copper(I) iodide, 2D form, uniaxial strain ε$_{yy}$ = -3%, y in-plane and ⊥ shortest lattice vector by DFT (PBE) → ionization potential 4.70 eV
SnPt$_4$Se$_{10}$, 2D form, in-plane ε$_{xx}$ = ε$_{yy}$ = +3% by DFT (PBE) → ionization potential 5.61 eV
BiSbSeTe$_2$, 2D form, in-plane ε$_{xx}$ = ε$_{yy}$ = +1.5% by DFT (PBEsol) (remark: doubtful) → ionization potential 5.34 eV
SnPtSe$_4$, 2D form, in the SnPtS$_4$ lattice by HSE06 hybrid DFT → ionization potential 5.75 eV
Sc$_2$Se$_2$Te, 2D form, in-plane ε$_{xx}$ = ε$_{yy}$ = -0.75% by BLYP (remark: doubtful) → ionization potential 5.23 eV
SnGeSb$_4$S$_8$, 2D form by HSE06@PBE (remark: doubtful: the step to a band edge, which was taken from another method's bands, may not hold here) → ionization potential 6.24 eV
gallium telluride, 2D form, in-plane ε$_{xx}$ = ε$_{yy}$ = -2% by r2SCAN meta-GGA → ionization potential 5.54 eV
cobalt chloride, 2D form by RPBE → ionization potential 6.36 eV
InSe, sheet by HSE06@PBE → ionization potential 6.39 eV
Bi$_2$Se$_2$Te, 2D form by r2SCAN meta-GGA → ionization potential 6.19 eV
BiSbSe$_3$, 2D form, in-plane ε$_{xx}$ = ε$_{yy}$ = -1.2% by DFT (PBEsol) → ionization potential 5.71 eV
ZrSn3S8, sheet by HSE06 hybrid DFT → ionization potential 7.30 eV
TlI, sheet by r2SCAN meta-GGA → ionization potential 5.29 eV
Mg2H2O3, sheet, +3% biaxial strain in its plane by DFT (PBE) → ionization potential 3.93 eV
GeBiScTe$_4$, 2D form by DFT-LDA (remark: doubtful) → ionization potential 5.82 eV
MoSTe, sheet, +1% uniaxial strain along a shortest lattice vector by DFT (PBEsol) (remark: doubtful) → ionization potential 5.78 eV
WMoS4, sheet, +1% uniaxial strain in its plane, at right angles to a shortest lattice vector by TPSS → ionization potential 5.87 eV
Bi$_2$Te$_2$Se, 2D form, in-plane ε$_{xx}$ = ε$_{yy}$ = +3% by DFT (PBE) (remark: doubtful) → ionization potential 6.05 eV
Zr$_3$TiS$_8$, 2D form by DFT (PBE) → ionization potential 6.32 eV
Sn$_3$GeSSe$_7$, 2D form by DFT (PBE) (remark: doubtful) → ionization potential 5.98 eV
Bi$_2$Sb$_2$SeTe$_5$, 2D form, uniaxial strain of +0.75% parallel to the shortest primitive vector by RPBE → ionization potential 5.10 eV
SnGeSeTe, 2D form, +1.6% uniaxial strain along the shortest lattice vector, other dimensions fixed by rev-vdW-DF2 (remark: doubtful) → ionization potential 4.18 eV
InB$_2$N$_3$, 2D form, +3% in-plane uniaxial strain perpendicular to the shortest lattice vector, other dimensions fixed by DFT-LDA → ionization potential 5.55 eV
GeTaVS$_6$, 2D form, +6% in-plane uniaxial strain perpendicular to the shortest lattice vector, other dimensions fixed by SCAN → ionization potential 5.77 eV
Bi2Te3, sheet by HSE06+D3(BJ) → ionization potential 5.74 eV
calcium chloride, 2D form by HSE06@PBE → ionization potential 9.18 eV
NaGaI$_4$, 2D form by DFT (PBE) → ionization potential 6.15 eV
GeSb2S4, sheet by rev-vdW-DF2 (remark: doubtful) → ionization potential 6.19 eV
Bi2Se3, sheet by DFT (PBEsol) → ionization potential 5.96 eV
Mo2S3Se, sheet, -1% biaxial strain in its plane by MS2 (remark: doubtful) → ionization potential 5.64 eV
VReS4, two-dimensional crystal, uniaxial strain of +4.5% parallel to the shortest primitive vector, no Poisson relaxation by optB88-vdW → ionization potential 5.58 eV
Mo$_2$Te$_3$S, 2D form, in-plane ε$_{xx}$ = ε$_{yy}$ = +4.8% by HSE06@PBE (remark: doubtful) → ionization potential 4.79 eV